First-principles data

Q: What does DFT-r2SCAN give for an O atom (bonded to 3 In; 3.37 Å from the defect) at an O vacancy holding two H (charge +2; as one H on metal and a hydroxyl; the missing O was bonded to 2 In and 1 Ga; nearest metals Ga at 1.9 Å, In at 2.3 Å, In at 2.3 Å, Ga at 3.6 Å and In at 3.7 Å) in amorphous oxide of In and Ga in the atomic ratio 1:1 (remark: not checked against measurements; a learned potential made the glass; without the cell's charged background, about 0.2 eV higher per unit of positive charge; with the core hole its sign may differ)?
A: The O 1s XPS binding energy shift (initial-state approximation) referenced to the mean of all O sites in the defect-free film is 0.31 eV and the initial-state O 1s core-level binding energy shift relative to the same atom in the defect-free structure is 0.28 eV.

Q: What does r2SCAN + Landauer transport give for the Ti-terminated rock-salt TiN(111) / hcp Ru(0001) junction (listed from the bottom up, matched at 7:9 surface cells, strained by up to 1.2%, each crystal's close-packed rows turned from the last one's by 19°) (remark: this method missed its lab check on sharp joins of pure metals; an idealized interface)?
A: The specific resistance (resistance × area) is 0.965 fΩ m², the mean electron reflection probability 1 − ⟨T⟩, incident from the bottom TiN lead is 54.0 %, the mean electron reflectivity seen from the upper Ru is 64.4 % and the conductance per area from the Landauer formula is 0.6134 ×10¹⁵ S/m².